| Formula | Symmetry | System | Theory | Remark | Result |
|---|---|---|---|---|---|
| α-aluminum oxide | R-3c, no. 167 | P replacing Al, net magnetization 1 μB (q = -3), 0 μB (q = -4) | HSE06 | one charge is never the lowest (negative U); an unsure charge correction | (-4/-3) defect level above the top of the valence band 7.09 eV; (-4/-3) defect level below the bottom of the conduction band 1.03 eV |
| Zr2Ni3Si4 | Cmce, no. 64 | cell edges ordered a < c < b | r²SCAN | - | cell parameter a 5.179 Å; b-axis length 13.700 Å; unit-cell parameter c 6.861 Å |
| (2×1) Si(100) with one fluorine atom chemisorbed on each atom of the surface dimers | - | etch step (*Si)2(*SiF)Si• + Br2(g) → (*Si)2(*SiF)SiBr + Br(g) (the dangling bond taking Br from Br2), simulation box with 1.18 nm² in-plane area | RPBE//r²SCAN+rVV10 | r2SCAN+rVV10 missed its lab check on barriers; no saddle was found; other bonds change too; semilocal DFT tends to lower or remove radicals' barriers | overall Ea (max. rise from any state to a later one, incl. desorption) 1.09 eV |
| the Σ77 (645)[11-2] symmetric tilt grain boundary in CsCl-type RhAl | - | - | LAK + Landauer transport | the same calculation in r2SCAN missed its lab check on pure metals' clean boundaries | AR 3.27 fΩ m²; average reflection probability R 57.0 %; area-normalized Landauer conductance 0.1745 ×10¹⁵ S/m² |
| CsCl-type LiHg | - | - | PBEsol + Boltzmann transport with electron-phonon scattering | the same calculation in r2SCAN missed its lab check | resistivity due to electron-phonon scattering at 295 K 8.86 μΩ-cm; phonon-limited electron mean free path at 295 K, calculated as ρλ divided by the phonon-limited resistivity 10.1 nm |
| amorphous In-Ga-Zn oxide (In:Ga:Zn = 1:1:2) | - | O vacancy (charge +1; the missing O was bonded to 1 In and 2 Zn; nearest metals Zn at 2.0 Å, Zn at 2.3 Å, In at 2.3 Å, Ga at 3.3 Å and Ga at 3.5 Å) | LAK on r²SCAN geometries | not checked against measurements; a learned potential made the glass; it may ionize in a larger cell; this form is never the stable one in HSE06 | square root of the second central moment of the full EPR spectrum due to In, Ga and H hyperfine interactions 235.0 mT; second-moment width √M2 of the full In, Ga and H ESR hyperfine envelope omitting the nucleus with the largest share of M2 28.4 mT; spin participation ratio (as a fraction of a cell of about 160 atoms) 0.093 |
| H2* dissociation to 2 H* on CH2CHCH2/Mo(110) at a coverage of 1.8 CH2CHCH2/nm² | - | slab area 1.12 × 10⁻¹⁴ cm² per cell | rev-vdW-DF2 | - | r‡(H–H), breaking bond 1.10 Å; rigid-slab imaginary frequency at the first-order saddle point, given as a positive number 862 cm^-1; Q_ads^TS (Bader, net) -0.37 e |
| wurtzite GaN with Zn on 4.17% of the cation sites and Sn on 4.17% of the cation sites | - | stress-free, one quasi-random Ga44Zn2Sn2N48 cell | HSE06 | the same calculation in r2SCAN+rVV10 missed its lab check | high-frequency dielectric constant perpendicular to the c axis 5.18; out-of-plane optical dielectric constant (parallel to c) 5.32 |